Computed values

compound, space group, case, method, remark, result
ordered Sc0.75Al0.25N, R-3m, uniaxial strain ε = -1.6% along [0001], PET-MAD-S 1.6+D3(BJ) (machine-learned potential), -, "energy relative to the unstrained cell 3.713 meV/atom; uniaxial stress, positive in tension -7.243 GPa"
copper germanide, P-6m2, (0001) plane strained biaxially by +0.75%, DFT (PBE), doubtful, energy relative to the unstrained cell 0.786 meV/atom
ordered Ga0.75Al0.25P0.25As0.75, Amm2, uniaxial strain ε = +0.8% along [010], PET-OMAD-S (machine-learned potential), -, "energy relative to the unstrained cell 0.446 meV/atom; uniaxial stress, positive in tension 0.811 GPa"
ordered ZnSe0.2Te0.8, Imm2, (001) plane strained biaxially by +0.75%, Stillinger-Weber (force field), -, "energy relative to the unstrained cell 0.798 meV/atom; mean in-plane stress, positive in tension 0.626 GPa"
gallium phosphide, R-3m, (0001) plane strained biaxially by -0.75%, DFT (r2SCAN), -, "energy relative to the unstrained cell 1.484 meV/atom; mean in-plane stress, positive in tension -1.516 GPa"
cubic strontium titanate, -, (001) plane strained biaxially by -1%, PET-MAD-S 1.6 (machine-learned potential), -, "energy relative to the unstrained cell 2.884 meV/atom; mean in-plane stress, positive in tension -3.929 GPa"
TiCo, Pm-3m, "-4.5% (001) biaxial strain, out-of-plane dimension fixed", MEAM (force field), not the ground state, "energy relative to the unstrained cell 72.29 meV/atom; mean in-plane stress, positive in tension -22.76 GPa"
10H-silicon carbide, P3m1, "+3.6% strain along [1-100], no Poisson relaxation", PET-MAD-S 1.6 (machine-learned potential), -, "energy relative to the unstrained cell 18.58 meV/atom; uniaxial stress, positive in tension 15.56 GPa"
ordered Ga0.75Al0.25N, Pm, (001) plane strained biaxially by -1%, DFT (PBEsol), -, "energy relative to the unstrained cell 2.787 meV/atom; mean in-plane stress, positive in tension -3.948 GPa"
ordered W0.5Mo0.5, Cmme, (010) plane strained biaxially by -2%, EAM (force field), -, "energy relative to the unstrained cell 21.49 meV/atom; mean in-plane stress, positive in tension -11.31 GPa"
PtCu3Al6, Pm, uniaxial strain ε = -1% along [001], PET-MAD-S 1.6 (machine-learned potential), -, "energy relative to the unstrained cell 0.953 meV/atom; uniaxial stress, positive in tension -2.023 GPa"
NaCuHfSe3, Pnma, uniaxial strain ε = +3.6% along [001], PET-OMat-S (machine-learned potential), -, "energy relative to the unstrained cell 6.739 meV/atom; uniaxial stress, positive in tension 2.638 GPa"
AlGaB4N6, Pm, -3% biaxial strain in the (001) plane, CHGNet 0.3.0 (machine-learned potential), -, "energy relative to the unstrained cell 20.58 meV/atom; mean in-plane stress, positive in tension -14.29 GPa"
GeSi2, Cm, uniaxial strain ε = +2% along [100], PET-MAD-S 1.6 (machine-learned potential), -, "energy relative to the unstrained cell 3.440 meV/atom; uniaxial stress, positive in tension 2.670 GPa"
ScInGa2O6, R3, (0001) plane strained biaxially by +1.5%, MACE-MPA-0 (machine-learned potential), -, "energy relative to the unstrained cell 5.476 meV/atom; mean in-plane stress, positive in tension 5.132 GPa"
ordered Ga0.75Al0.25P0.5As0.5, Amm2, "+2.4% strain along [010], no Poisson relaxation", DFT (PBE), -, "energy relative to the unstrained cell 4.875 meV/atom; uniaxial stress, positive in tension 3.100 GPa"
2H-CuGaO2, P63/mmc, "+3% biaxial strain in the (0001) plane, other dimensions held", DFT (PBEsol), -, "energy relative to the unstrained cell 18.76 meV/atom; mean in-plane stress, positive in tension 8.608 GPa"
HfNb2TiC4, C2/m, "-1.5% biaxial strain in the (100) plane, other dimensions held", MACE-MPA-0 (machine-learned potential), -, "energy relative to the unstrained cell 11.29 meV/atom; mean in-plane stress, positive in tension -10.98 GPa"
ordered In0.25Al0.75N, P3m1, uniaxial strain ε = -2.4% along [0001], PET-OMat-S (machine-learned potential), -, "energy relative to the unstrained cell 6.366 meV/atom; uniaxial stress, positive in tension -6.791 GPa"
cubic double perovskite strontium chromium rhenium oxide, -, (111) plane strained biaxially by -2.4%, SevenNet-0 (machine-learned potential), -, "energy relative to the unstrained cell 10.28 meV/atom; mean in-plane stress, positive in tension -5.678 GPa"
ordered MoS1.5Se0.5, P3m1, uniaxial strain ε = +1.2% along [11-20], PET-MAD-S 1.6+D3(BJ) (machine-learned potential), -, "energy relative to the unstrained cell 1.516 meV/atom; uniaxial stress, positive in tension 2.235 GPa"
ordered Mg0.5Zn0.5O, P-6m2, uniaxial strain ε = +0.8% along [0001], PBEsol+D3(BJ), -, "energy relative to the unstrained cell 0.407 meV/atom; uniaxial stress, positive in tension 1.476 GPa"
Ge5Si2C, P3m1, "+3% strain along [11-20], no Poisson relaxation", DFT (LDA), -, "energy relative to the unstrained cell 8.332 meV/atom; uniaxial stress, positive in tension 4.747 GPa"
SnSi4C5, R3m, +4.5% biaxial strain in the (0001) plane, MACE-MPA-0+D3(BJ) (machine-learned potential), -, "energy relative to the unstrained cell 60.60 meV/atom; mean in-plane stress, positive in tension 17.25 GPa"
VPbS2, P63/mmc, (11-20) plane strained biaxially by -1%, DFT (PBEsol), -, "energy relative to the unstrained cell 2.463 meV/atom; mean in-plane stress, positive in tension -2.082 GPa"
cadmium telluride, -, "+1% (110) biaxial strain, out-of-plane dimension fixed", TPSS, -, "energy relative to the unstrained cell 1.784 meV/atom; mean in-plane stress, positive in tension 0.784 GPa"
Co4Cu3Al7, P3m1, uniaxial strain ε = -1.6% along [11-20], EAM (force field), doubtful: it relaxed to a cell whose proportions differ from the given one's by over 8%, "energy relative to the unstrained cell 0.985 meV/atom; uniaxial stress, positive in tension -1.440 GPa"
MgTiS3, P1, +2.25% shear strain between [100] and [010], DFT (LDA), -, energy relative to the unstrained cell 0.965 meV/atom; shear stress 0.756 GPa
AlTiNbO6, P42nm, +3% uniaxial strain along [110], MACE-MPA-0 (machine-learned potential), -, "energy relative to the unstrained cell 9.791 meV/atom; uniaxial stress, positive in tension 9.530 GPa"
PbSi4Ge5, I-4m2, (001) plane strained biaxially by +2%, PET-OMAD-S (machine-learned potential), -, "energy relative to the unstrained cell 5.283 meV/atom; mean in-plane stress, positive in tension 1.792 GPa"
PtNiAl2, Pmn21, (100) plane strained biaxially by -3%, SevenNet-0 (machine-learned potential), -, "energy relative to the unstrained cell 13.04 meV/atom; mean in-plane stress, positive in tension -5.277 GPa"
NbCoSn, F-43m, "+1.5% biaxial strain in the (001) plane, other dimensions held", PET-OMat-S+D3(BJ) (machine-learned potential), -, "energy relative to the unstrained cell 9.125 meV/atom; mean in-plane stress, positive in tension 5.574 GPa"